Relaxed structures from a DFT study of interstitial O near the interface of HfO2/SiO2 on Si0.5Ge0.5(001) strained to Si

They can include metastable forms and reference structures, such as a clean host or a free molecule. Learned potentials proposed many of the starting structures, and made any amorphous part.

A periodic cell (Ge40H4Hf33O131Si82, charge -1, net moment 1 μB), relaxed in r2SCAN:
290
Lattice="10.8885 0 0 0 10.8885 0 1.0953 -0.3708 38.3968" pbc="T T T"
O 2.863 2.834 0.061
O 8.327 8.202 0.069
Si 9.482 9.345 0.126
Si 4.058 3.943 0.177
Si 1.999 7.131 0.244
Si 4.065 9.519 0.246
Si 1.616 1.823 0.329
Si 7.509 1.878 0.43
Si 7.219 7.049 0.351
Si 9.152 3.7 0.454
Si 0.239 8.203 1.441
Si 2.874 0.178 1.526
Si 8.526 0.134 1.583
Si 5.686 2.845 1.557
Si 3.068 5.586 1.597
Ge 5.638 8.324 1.563
Ge 0.103 2.902 1.725
Si 8.34 5.504 1.685
Si 4.3 1.48 2.933
Si 9.799 6.892 2.945
Ge 1.578 9.607 2.907
Ge 1.597 4.305 3.014
Ge 7.063 9.705 2.969
Ge 9.784 1.416 3.146
Ge 6.971 4.188 3.081
Ge 4.357 6.938 3.061
Si 2.975 2.855 4.335
Si 8.444 8.282 4.321
Si 5.641 0.142 4.375
Si 0.219 5.617 4.434
Si 2.972 8.335 4.388
Ge 0.318 0.06 4.479
Si 8.401 2.852 4.453
Ge 5.696 5.593 4.524
Ge 1.679 1.523 5.838
Ge 7.028 1.48 5.804
Ge 4.258 4.199 5.833
Si 9.773 4.231 5.82
Ge 1.622 6.97 5.799
Ge 9.742 9.617 5.823
Si 4.33 9.672 5.806
Ge 7.132 6.99 5.856
Si 3.029 0.148 7.243
Si 8.432 0.159 7.198
Si 0.235 2.869 7.2
Ge 5.682 2.864 7.248
Si 2.975 5.628 7.217
Si 5.693 8.33 7.216
Si 8.472 5.596 7.255
Ge 0.261 8.302 7.268
Si 9.774 1.514 8.592
Ge 1.628 4.242 8.583
Si 4.352 6.95 8.6
Ge 7.112 9.677 8.606
Ge 4.341 1.503 8.71
Ge 7.081 4.248 8.655
Ge 9.782 6.963 8.723
Ge 1.645 9.705 8.668
Si 11.084 0.171 10.013
Si 8.449 2.848 10.025
Si 2.991 2.952 10.038
Si 5.678 5.61 10.028
Si 3.053 8.31 10.015
Ge 5.806 0.155 10.088
Ge 0.308 5.575 10.093
Si 8.454 8.399 10.107
Ge 1.591 1.549 11.34
Ge 7.067 6.971 11.414
Ge 4.437 9.63 11.45
Ge 9.754 4.217 11.457
Si 4.356 4.272 11.455
Ge 1.704 6.994 11.47
Si 9.766 9.806 11.536
Ge 7.157 1.538 11.563
Si 3.06 0.238 12.631
Si 8.425 5.633 12.823
Si 11.167 8.399 12.772
Ge 11.107 2.821 12.877
Si 5.706 2.912 12.852
Si 3.086 5.647 12.893
Ge 5.816 8.302 12.998
Si 8.467 0.229 13.136
Ge 1.79 9.732 13.999
Si 4.375 1.451 14.139
Ge 1.665 4.238 14.143
Si 9.791 7.078 14.112
Ge 7.141 4.203 14.225
Ge 4.414 6.915 14.463
Ge 9.858 1.607 14.627
Ge 7.161 9.685 14.59
Si 11.003 5.555 15.318
Si 2.824 2.629 15.419
Si 0.743 0.308 15.504
Si 3.424 8.862 15.496
Si 5.148 10.586 15.552
Si 6.146 5.756 15.712
O 9.727 4.624 15.848
Si 8.432 7.986 15.863
O 1.804 1.469 15.989
O 7.229 6.913 16.066
H 0.852 6.265 16.386
Si 9.571 3.167 16.57
O 3.437 3.421 16.702
O 11.313 10.255 16.804
H 5.32 0.205 16.942
O 2.61 8.658 16.917
O 5.738 5.181 17.16
O 8.179 2.837 17.306
O 9.113 8.116 17.363
O 10.599 3.288 17.837
Si 1.448 9.42 17.77
Si 2.911 3.685 18.219
O 1.699 4.738 18.271
O 10.234 5.938 18.323
Si 5.6 4.579 18.633
Si 10.041 7.525 18.587
O 0.564 8.326 18.558
Si 11.052 4.59 18.736
O 2.202 10.474 18.713
O 2.62 2.241 18.837
O 6.222 3.122 18.833
Si 7.747 2.571 18.879
O 4.054 4.47 19.017
O 7.602 0.984 19.113
Si 2.147 0.923 19.619
O 6.292 5.54 19.747
O 0.594 1.212 20.015
O 8.642 3.247 20.018
O 9.433 7.672 20.091
O 6.868 9.643 20.181
O 10.97 4.459 20.335
Si 7.706 0.113 20.472
O 9.318 -0.098 20.72
O 3.091 0.66 20.888
O 3.951 8.048 21.18
Si 10.568 0.763 21.259
Si 6.22 5.117 21.317
Hf 5.859 8.505 21.426
O 5.114 3.972 21.668
Hf 9.628 4.064 21.678
Si 9.313 7.733 21.712
O 7.154 0.828 21.818
O 3.011 5.624 21.758
O 7.677 4.785 21.932
O 5.812 6.457 22.115
O 7.74 7.907 22.134
O 10.07 2.048 22.178
Si 3.046 7.191 22.222
O 0.683 0.045 22.328
O 1.558 7.79 22.261
O 2.66 3.052 22.382
Si 3.686 4.294 22.366
O 9.633 6.295 22.485
O 10.041 8.889 22.5
Hf 2.881 0.904 22.813
O 5.405 9.851 22.778
O 10.993 4.285 23.335
Hf 0.822 9.154 23.487
Hf 7.495 6.342 23.592
Hf 6.507 0.679 23.69
O 2.79 9.951 23.706
O 4.609 1.532 23.823
O 3.619 7.25 23.793
O 1.486 1.643 24.043
O 3.688 4.525 24.021
O 8.291 1.905 24.227
O 6.278 4.787 24.189
Hf 10.336 1.495 24.31
Hf 1.746 3.656 24.368
O 8.691 4.76 24.499
Hf 4.588 9.06 24.54
O 5.95 7.439 24.596
Hf 10.378 5.894 24.658
O 8.728 7.297 24.937
O 11.438 7.755 24.932
O 6.6 10.017 24.946
O 10.54 10.551 25.086
Hf 4.88 5.798 25.233
Hf 7.373 3.474 25.34
O 1.331 5.384 25.398
O 10.915 2.856 25.647
O 6.427 1.574 25.71
O 4.36 -0.141 25.82
Hf 4.411 2.081 26.008
O 2.608 2.928 26.116
O 3.381 8.437 26.14
O 5.412 3.863 26.305
Hf 1.869 7.101 26.403
O 9.992 5.958 26.74
O 6.663 6.163 26.695
O 3.565 5.897 26.78
Hf 6.495 -0.219 26.905
Hf 8.412 7.307 26.907
O 8.289 9.492 27.011
Hf 10.272 10.104 27.134
O 1.746 0.623 27.229
O 7.89 3.614 27.242
O 1.231 9.016 27.276
Hf 3.124 10.11 27.341
O 9.951 1.189 27.429
Hf 0.988 2.451 27.477
O 4.632 1.165 27.8
O 5.398 9.288 27.847
O 10.011 7.951 28.165
Hf 6.539 4.88 28.278
O 7.202 1.024 28.415
O 1.608 6.585 28.378
O 10.379 3.76 28.465
Hf 8.834 2.349 28.644
O 2.248 3.641 28.612
Hf 3.404 5.331 28.795
O 8.215 6.013 28.759
Hf 10.176 5.75 28.88
O 4.883 3.812 28.973
O 5.173 6.468 29.115
O 10.569 10.226 29.229
Hf 11.689 8.467 29.327
O 2.83 9.481 29.295
Hf 5.566 1.805 29.546
O 0.901 1.772 29.719
O 7.282 3.347 29.722
Hf 5.547 8.425 29.675
O 5.34 -0.274 30.209
O 3.661 1.514 30.296
O 10.951 6.938 30.429
Hf 2.3 2.947 30.539
O 7.275 8.324 30.529
O 9.214 1.755 30.563
O 2.753 5.12 30.664
Hf 10.832 0.432 30.921
Hf 3.503 10.406 30.94
O 9.553 4.532 31.071
O 0.93 9.343 31.236
O 4.373 8.501 31.277
O 5.839 2.491 31.61
Hf 7.912 3.21 31.69
O 1.894 0.839 32.011
O 1.055 3.647 32.059
Si 7.651 8.453 32.105
Si 10.561 4.455 32.308
O 3.517 3.44 32.374
O 7.079 4.912 32.393
Hf 11.098 7.846 32.439
O 9.117 7.902 32.392
O 2.37 7.217 32.593
O 7.425 9.976 32.597
O 9.863 0.066 32.654
Hf 2.482 5.191 32.772
Si 4.814 2.63 32.858
O 11.197 5.805 32.928
O 7.825 1.72 32.986
O 6.503 7.59 32.963
O 3.209 9.865 33.097
Si 8.376 0.238 33.257
O 4.199 1.18 33.291
O 4.73 5.964 33.279
Hf 4.034 7.951 33.289
Si 2.711 0.495 33.395
Si 6.387 5.961 33.372
O 9.768 3.578 33.45
O 5.418 3.351 34.2
O 11.167 8.701 34.239
O 1.904 0.794 34.728
O 2.413 5.228 34.751
O 7.183 5.901 34.809
O 8.196 0.063 34.889
Si 9.972 3.451 35.092
O 3.4 7.646 35.164
O 11.5 2.914 35.47
O 8.79 2.508 35.63
O 9.606 4.93 35.632
O 9.254 7.497 35.583
O 3.475 2.59 35.715
Si 5.105 2.843 35.724
Si 10.755 8.159 35.688
Si 1.951 1.995 35.824
Si 8.47 6.095 35.79
Si 2.432 6.479 35.771
Si 7.788 1.254 35.9
O 6.18 1.608 35.886
O 11.813 7.001 36.088
O 10.832 9.264 36.921
O 5.46 3.857 36.964
O 2.887 5.943 37.248
O 1.884 1.31 37.298
O 7.867 6.049 37.307
O 8.135 0.807 37.414
H 5.769 9.699 37.404
H 10.754 3.761 37.536
O 4.051 8.02 38.217

A periodic cell (Ge40H4Hf33O131Si82), relaxed in HSE06:
290
Lattice="10.8885 0 0 0 10.8885 0 1.0953 -0.3708 38.3968" pbc="T T T"
O 2.834 2.716 0.017
O 8.297 8.101 0.067
Si 9.445 9.245 0.143
Si 4.014 3.831 0.166
Si 1.953 7.036 0.24
Si 4.016 9.419 0.227
Si 1.583 1.71 0.272
Si 7.196 6.947 0.348
Si 7.462 1.784 0.435
Si 9.091 3.591 0.445
Si 0.185 8.082 1.437
Si 2.817 0.07 1.498
Si 5.625 2.726 1.546
Ge 5.583 8.205 1.526
Si 8.458 0.017 1.566
Si 3.006 5.465 1.569
Ge 0.054 2.774 1.669
Si 8.289 5.389 1.681
Si 4.236 1.358 2.909
Si 9.745 6.766 2.932
Ge 1.52 9.493 2.879
Ge 6.996 9.58 2.939
Ge 1.533 4.175 2.971
Ge 4.298 6.817 3.019
Ge 9.733 1.295 3.098
Ge 6.906 4.069 3.06
Si 5.564 0.003 4.338
Si 2.898 2.722 4.296
Si 8.367 8.146 4.285
Si 2.905 8.202 4.344
Si 8.341 2.714 4.401
Si 0.15 5.468 4.401
Ge 0.238 10.817 4.443
Ge 5.613 5.465 4.49
Ge 6.965 1.338 5.745
Ge 1.555 6.827 5.746
Ge 1.598 1.386 5.793
Ge 4.168 4.071 5.791
Si 9.7 4.074 5.773
Ge 7.048 6.854 5.816
Si 4.251 9.53 5.762
Ge 9.653 9.484 5.779
Si 2.935 -0.006 7.181
Si 8.332 0.005 7.161
Ge 5.607 2.721 7.165
Si 11.04 2.714 7.162
Si 8.378 5.425 7.18
Si 2.883 5.487 7.186
Ge 11.06 8.15 7.195
Si 5.592 8.179 7.174
Si 9.689 1.344 8.542
Ge 1.529 4.098 8.549
Ge 4.255 1.367 8.604
Ge 6.983 4.094 8.591
Si 4.259 6.803 8.571
Ge 9.682 6.792 8.617
Ge 1.554 9.536 8.6
Ge 6.989 9.527 8.568
Si 8.348 2.68 9.945
Ge 5.645 0.011 10.024
Si 10.986 -0.032 9.951
Si 2.938 2.802 9.953
Si 5.58 5.443 9.98
Ge 11.072 5.444 10.034
Si 2.935 8.154 9.979
Si 8.331 8.172 9.996
Ge 1.556 1.357 11.195
Si 4.278 4.104 11.415
Ge 9.603 4.089 11.373
Ge 1.585 6.835 11.438
Ge 6.963 6.789 11.376
Ge 4.274 9.505 11.421
Si 9.657 9.506 11.403
Ge 7.025 1.383 11.457
Ge 11.071 2.675 12.633
Si 2.888 0.093 12.675
Si 5.657 2.774 12.826
Si 8.272 5.429 12.832
Si 2.966 5.472 12.828
Si 11.011 8.176 12.798
Si 8.286 -0.111 12.867
Ge 5.667 8.156 12.897
Ge 1.558 4.018 14.046
Ge 9.797 1.229 14.062
Si 4.313 1.328 14.093
Ge 1.489 9.668 14.053
Si 9.683 6.778 14.157
Ge 7.053 4.005 14.326
Ge 4.195 6.879 14.352
Ge 7.025 9.484 14.484
Si 2.74 2.466 15.369
Si 10.923 5.213 15.362
Si 3.209 8.836 15.528
Si 5.05 10.449 15.483
Si 5.891 5.707 15.65
Si 8.274 7.796 15.775
O 1.917 1.136 15.85
Si 11.288 0.581 15.991
Si 9.358 2.573 15.987
O 9.848 4.131 16.007
O 7.066 6.751 16.089
H 0.802 5.909 16.42
O 3.05 3.299 16.73
O 10.511 1.749 16.837
O 7.997 2.325 16.832
H 5.292 0.048 16.871
O 2.564 8.637 17.042
O 11.289 10.178 16.964
O 5.159 5.356 17.057
O 8.981 8.06 17.244
Si 1.366 9.309 17.928
Si 2.559 3.374 18.272
O 10.042 5.903 18.327
Si 7.791 2.732 18.384
O 6.378 3.503 18.418
O 1.045 3.977 18.39
Si 5.263 4.657 18.498
Si 9.83 7.491 18.52
O 11.29 8.19 18.58
O 9.174 3.494 18.818
O 2.656 1.893 18.892
O 3.757 4.246 18.958
Si 10.483 4.478 18.971
O 2.039 10.22 19.081
O 7.488 1.455 19.293
O 5.88 5.618 19.648
Si 2.093 0.751 19.869
O 9.041 7.756 19.942
O 0.58 1.226 20.231
O 6.671 10.054 20.309
O 10.707 4.701 20.543
Si 7.544 0.519 20.589
O 9.136 0.227 20.789
Si 6.367 5.194 21.14
O 2.967 0.614 21.211
Si 10.397 1.009 21.39
O 7.811 4.537 21.399
Si 9.206 7.98 21.544
Hf 5.999 8.788 21.638
O 5.273 4.158 21.773
O 6.372 6.657 21.855
O 10.367 8.932 21.948
O 7.083 1.189 21.974
O 3.25 5.762 22.009
O 10.034 2.397 22.223
Hf 9.702 4.45 22.154
O 4.152 8.231 22.219
O 9.315 6.562 22.385
O 7.861 8.55 22.363
O 2.849 3.154 22.523
Si 3.886 4.373 22.537
O 1.56 7.701 22.492
O 11.047 0.268 22.677
Si 3.02 7.19 22.711
O 5.418 10.257 22.916
Hf 3.146 1.038 23.128
O 11.271 4.795 23.478
Hf 0.702 9.232 23.467
O 2.598 9.958 23.619
Hf 7.585 6.633 23.657
Hf 6.584 0.845 23.863
O 4.901 1.942 23.913
O 1.584 1.817 24.059
O 3.843 4.607 24.189
O 6.473 5.009 24.159
Hf 10.438 1.541 24.283
O 8.408 1.988 24.335
O 8.854 4.866 24.274
O 3.355 7.213 24.382
O 5.887 7.61 24.381
Hf 1.843 3.829 24.506
Hf 4.448 9.192 24.461
O 11.465 7.826 24.998
Hf 10.43 6.028 25.059
O 8.736 7.439 25.112
O 10.639 10.61 25.069
O 6.225 10.154 25.23
Hf 7.502 3.608 25.348
Hf 5.048 5.92 25.323
O 3.718 0.334 25.398
O 11.006 3.065 25.592
O 1.381 5.483 25.783
O 6.582 1.675 25.865
Hf 4.545 2.191 26.045
O 2.718 3.003 26.222
O 5.59 4.008 26.267
Hf 2.16 7.314 26.342
O 3.714 8.774 26.36
O 6.707 6.264 26.66
O 3.76 6.025 26.841
O 9.792 5.991 26.935
O 8.614 9.762 26.855
Hf 6.831 -0.25 27.09
Hf 8.309 7.576 27.112
Hf 10.533 10.423 27.121
O 1.463 0.768 27.186
O 7.993 3.75 27.242
O 1.287 9.117 27.205
Hf 3.025 10.468 27.243
O 9.936 1.451 27.375
Hf 0.943 2.706 27.489
O 4.699 0.892 27.68
O 6.513 8.814 27.891
Hf 6.518 4.913 28.228
O 9.983 7.927 28.349
O 1.947 6.894 28.398
O 7.27 1.134 28.516
O 10.394 3.908 28.531
O 2.249 3.779 28.648
Hf 8.881 2.493 28.71
O 4.916 3.671 28.797
Hf 3.384 5.463 28.821
O 8.032 6.168 28.875
Hf 9.964 5.852 29.075
O 5.225 6.388 29.175
O 2.777 9.712 29.204
O 10.628 10.321 29.201
Hf 0.838 8.504 29.306
Hf 5.605 1.876 29.532
O 0.931 1.86 29.687
O 7.305 3.459 29.74
Hf 5.78 8.324 29.719
O 5.415 10.474 29.976
O 3.741 1.499 30.227
O 11.072 6.929 30.441
Hf 2.367 2.962 30.528
O 9.277 1.865 30.598
O 2.905 5.097 30.704
O 7.39 8.204 30.703
Hf 3.621 10.358 30.849
Hf 10.902 0.477 30.911
O 9.551 4.639 31.081
O 4.423 8.472 31.221
O 0.909 9.348 31.214
O 5.863 2.488 31.573
Hf 7.939 3.23 31.728
O 1.957 0.835 31.927
O 1.075 3.677 31.986
Si 10.594 4.482 32.292
Si 7.725 8.397 32.268
O 3.519 3.377 32.389
O 7.088 4.912 32.418
O 9.183 7.835 32.529
Hf 11.171 7.852 32.47
O 9.889 0.087 32.604
O 2.41 7.203 32.586
O 7.477 9.941 32.646
Si 4.838 2.589 32.841
Hf 2.526 5.177 32.782
O 11.252 5.798 32.94
O 7.822 1.694 32.959
O 3.228 9.83 33.022
O 6.519 7.58 33.084
O 4.261 1.109 33.206
Si 8.421 0.236 33.251
Si 2.755 0.462 33.315
O 4.746 5.943 33.272
Hf 4.071 7.942 33.284
O 9.791 3.564 33.397
Si 6.393 5.931 33.423
O 5.434 3.3 34.18
O 11.196 8.698 34.265
O 1.929 0.765 34.629
O 2.454 5.197 34.742
O 7.2 5.835 34.836
O 8.273 0.052 34.872
Si 9.999 3.412 35.056
O 3.435 7.609 35.142
O 11.519 2.858 35.412
O 8.803 2.487 35.583
O 9.649 4.891 35.587
O 9.277 7.441 35.583
O 3.492 2.512 35.66
Si 5.116 2.773 35.705
Si 10.77 8.119 35.698
O 6.205 1.551 35.829
Si 1.965 1.927 35.767
Si 8.504 6.036 35.793
Si 2.461 6.446 35.761
Si 7.815 1.227 35.878
O 11.845 6.971 36.057
O 10.822 9.191 36.949
O 5.447 3.762 36.96
O 1.884 1.214 37.218
O 2.882 5.875 37.225
O 7.895 5.942 37.294
O 8.134 0.772 37.382
H 5.711 9.597 37.379
H 10.649 3.635 37.506
O 3.985 7.936 38.22

A periodic cell (Ge40H4Hf33O131Si82, charge -1, net moment 1 μB), relaxed in HSE06:
290
Lattice="10.8885 0 0 0 10.8885 0 1.0953 -0.3708 38.3968" pbc="T T T"
O 2.839 2.718 0.003
O 8.303 8.102 0.052
Si 9.45 9.248 0.149
Si 4.019 3.833 0.173
Si 1.957 7.038 0.248
Si 4.019 9.419 0.234
Si 1.59 1.712 0.279
Si 7.465 1.785 0.445
Si 7.201 6.952 0.354
Si 9.094 3.59 0.451
Si 0.189 8.085 1.443
Si 2.822 0.071 1.503
Ge 5.587 8.207 1.534
Si 8.461 0.018 1.573
Si 5.628 2.727 1.552
Si 3.01 5.466 1.575
Ge 0.06 2.776 1.674
Si 8.293 5.392 1.683
Si 4.239 1.359 2.916
Si 9.748 6.768 2.938
Ge 1.525 9.494 2.887
Ge 7.001 9.58 2.949
Ge 1.537 4.176 2.98
Ge 4.304 6.816 3.029
Ge 9.739 1.295 3.105
Ge 6.912 4.072 3.065
Si 5.568 0.005 4.346
Si 2.902 2.724 4.305
Si 8.372 8.147 4.294
Si 8.344 2.715 4.407
Si 0.154 5.471 4.408
Si 2.909 8.203 4.352
Ge 5.619 5.465 4.5
Ge 0.242 10.817 4.452
Ge 6.968 1.342 5.754
Ge 1.603 1.386 5.801
Ge 4.173 4.071 5.802
Si 9.703 4.076 5.78
Ge 1.558 6.83 5.756
Ge 7.054 6.856 5.826
Si 4.256 9.531 5.771
Ge 9.658 9.484 5.79
Si 2.94 -0.004 7.191
Si 8.337 0.009 7.168
Ge 5.608 2.72 7.18
Si 11.042 2.713 7.167
Si 8.384 5.427 7.192
Si 2.887 5.488 7.194
Si 5.599 8.183 7.183
Ge 11.063 8.15 7.21
Si 9.693 1.347 8.552
Ge 4.259 1.363 8.622
Ge 1.532 4.093 8.551
Ge 6.987 4.097 8.602
Si 4.263 6.806 8.579
Ge 9.688 6.791 8.635
Ge 1.559 9.539 8.611
Ge 6.999 9.532 8.575
Ge 5.654 0.007 10.038
Si 10.992 -0.025 9.961
Si 8.35 2.682 9.955
Si 2.936 2.802 9.962
Si 5.583 5.449 9.987
Ge 11.078 5.43 10.041
Si 2.941 8.155 9.989
Si 8.339 8.184 10.008
Ge 1.559 1.358 11.216
Si 4.279 4.103 11.421
Ge 9.602 4.088 11.388
Ge 1.587 6.827 11.437
Ge 6.971 6.797 11.38
Ge 4.272 9.512 11.437
Si 9.673 9.512 11.419
Ge 7.025 1.39 11.472
Ge 11.058 2.667 12.649
Si 2.881 0.076 12.687
Si 5.662 2.799 12.834
Si 8.259 5.43 12.83
Si 2.978 5.481 12.836
Si 11.051 8.183 12.795
Si 8.303 -0.092 12.876
Ge 5.659 8.146 12.904
Ge 1.555 4.025 14.042
Ge 9.793 1.239 14.114
Si 4.311 1.336 14.08
Si 9.689 6.789 14.129
Ge 1.477 9.683 14.09
Ge 7.096 3.979 14.342
Ge 4.208 6.864 14.394
Ge 7.026 9.491 14.472
Si 2.734 2.464 15.362
Si 10.922 5.237 15.353
Si 3.216 8.826 15.496
Si 5.042 10.445 15.462
Si 5.917 5.683 15.608
Si 8.276 7.798 15.754
O 1.9 1.155 15.87
Si 11.257 0.606 15.968
Si 9.34 2.624 15.974
O 9.855 4.18 16.049
O 7.073 6.75 16.073
H 0.809 5.95 16.398
O 3.066 3.305 16.723
O 10.491 1.789 16.831
H 5.286 0.042 16.852
O 7.988 2.397 16.855
O 5.227 5.301 17.044
O 2.558 8.665 17.026
O 11.261 10.226 16.989
O 8.978 8.058 17.239
Si 1.362 9.338 17.9
Si 2.58 3.388 18.258
O 10.059 5.919 18.349
Si 7.817 2.748 18.41
O 1.068 3.993 18.399
Si 5.286 4.658 18.5
Si 9.84 7.509 18.505
O 6.397 3.495 18.55
O 11.293 8.216 18.576
O 2.675 1.913 18.9
O 9.195 3.507 18.871
O 3.773 4.261 18.955
Si 10.507 4.492 18.97
O 2.045 10.23 19.077
O 7.553 1.432 19.285
O 5.874 5.655 19.65
Si 2.1 0.76 19.849
O 9.056 7.772 19.945
O 0.588 1.24 20.227
O 6.691 10.056 20.313
Si 7.568 0.518 20.588
O 10.74 4.718 20.551
O 9.152 0.213 20.834
Si 6.37 5.203 21.127
O 2.968 0.622 21.205
Si 10.419 1.014 21.391
O 7.818 4.558 21.409
Si 9.217 7.985 21.543
Hf 6.011 8.784 21.623
O 5.282 4.164 21.772
O 6.37 6.659 21.866
O 7.088 1.201 21.965
O 3.258 5.77 22.014
O 10.366 8.94 21.979
Hf 9.717 4.458 22.136
O 10.05 2.401 22.23
O 4.165 8.239 22.243
O 9.331 6.568 22.392
O 7.864 8.544 22.363
O 2.852 3.164 22.522
Si 3.895 4.378 22.532
O 1.57 7.71 22.499
O 11.089 0.282 22.676
Si 3.029 7.195 22.717
O 5.442 10.251 22.911
Hf 3.145 1.046 23.11
O 11.278 4.8 23.482
Hf 0.716 9.243 23.473
Hf 7.593 6.628 23.65
O 2.616 9.968 23.624
Hf 6.593 0.85 23.848
O 4.904 1.938 23.905
O 1.599 1.828 24.069
O 3.855 4.607 24.189
O 6.481 5.006 24.166
Hf 10.451 1.552 24.276
O 8.419 1.99 24.336
O 8.862 4.87 24.281
O 3.361 7.213 24.39
O 5.897 7.606 24.393
Hf 1.854 3.838 24.505
Hf 4.465 9.193 24.454
O 11.474 7.835 25.004
Hf 10.437 6.036 25.053
O 8.741 7.442 25.111
O 10.648 10.62 25.069
O 6.236 10.158 25.227
Hf 7.514 3.611 25.348
Hf 5.057 5.921 25.327
O 3.729 0.338 25.411
O 11.014 3.07 25.595
O 1.388 5.49 25.785
O 6.588 1.68 25.859
Hf 4.551 2.192 26.037
O 2.728 3.012 26.226
O 5.601 4.01 26.276
Hf 2.171 7.32 26.342
O 3.723 8.778 26.36
O 6.714 6.27 26.668
O 3.768 6.028 26.844
O 9.8 5.998 26.933
O 8.626 9.768 26.854
Hf 6.844 -0.24 27.082
Hf 8.318 7.579 27.107
Hf 10.545 10.429 27.119
O 1.474 0.774 27.19
O 8.003 3.754 27.245
O 1.298 9.124 27.208
Hf 3.039 10.473 27.243
O 9.947 1.456 27.379
Hf 0.954 2.712 27.486
O 4.71 0.905 27.684
O 6.519 8.828 27.891
Hf 6.527 4.917 28.23
O 9.992 7.933 28.349
O 1.957 6.902 28.4
O 7.279 1.141 28.514
O 10.404 3.914 28.531
O 2.256 3.787 28.65
Hf 8.891 2.5 28.711
O 4.923 3.684 28.809
Hf 3.395 5.469 28.823
O 8.043 6.172 28.878
Hf 9.974 5.858 29.073
O 5.234 6.399 29.178
O 2.789 9.717 29.208
O 10.638 10.327 29.201
Hf 0.847 8.509 29.308
Hf 5.613 1.882 29.532
O 0.939 1.867 29.69
O 7.314 3.463 29.742
Hf 5.786 8.334 29.718
O 5.425 10.486 29.982
O 3.748 1.507 30.227
O 11.081 6.934 30.44
Hf 2.375 2.969 30.529
O 9.286 1.869 30.598
O 2.912 5.104 30.706
O 7.397 8.211 30.701
Hf 10.911 0.483 30.912
Hf 3.631 10.367 30.853
O 9.559 4.643 31.082
O 4.433 8.481 31.223
O 0.915 9.353 31.216
O 5.87 2.494 31.575
Hf 7.947 3.235 31.73
O 1.964 0.839 31.928
O 1.082 3.681 31.988
Si 10.601 4.486 32.295
Si 7.733 8.401 32.267
O 3.526 3.382 32.39
O 7.094 4.918 32.416
O 9.19 7.838 32.523
Hf 11.18 7.858 32.474
O 9.897 0.092 32.604
O 2.417 7.208 32.586
O 7.486 9.945 32.646
Si 4.846 2.594 32.843
Hf 2.533 5.182 32.786
O 11.26 5.802 32.941
O 7.829 1.697 32.955
O 3.235 9.834 33.024
O 6.528 7.584 33.083
O 4.268 1.113 33.201
Si 8.429 0.241 33.253
Si 2.761 0.466 33.317
O 4.754 5.948 33.27
Hf 4.078 7.947 33.288
O 9.797 3.568 33.398
Si 6.401 5.935 33.424
O 5.441 3.304 34.181
O 11.198 8.706 34.264
O 1.935 0.769 34.629
O 2.465 5.203 34.742
O 7.207 5.838 34.835
O 8.278 0.058 34.872
Si 10.005 3.416 35.061
O 3.442 7.613 35.14
O 11.527 2.861 35.407
O 8.806 2.491 35.577
O 9.655 4.897 35.584
O 9.282 7.446 35.575
O 3.498 2.516 35.652
Si 5.122 2.777 35.71
Si 10.773 8.126 35.701
O 6.21 1.553 35.825
Si 1.972 1.929 35.772
Si 8.509 6.042 35.798
Si 2.468 6.451 35.767
Si 7.821 1.231 35.883
O 11.85 6.974 36.045
O 10.83 9.194 36.949
O 5.454 3.766 36.961
O 1.892 1.216 37.218
O 2.885 5.88 37.226
O 7.899 5.949 37.294
O 8.142 0.776 37.383
H 5.711 9.595 37.382
H 10.641 3.623 37.502
O 3.99 7.935 38.216
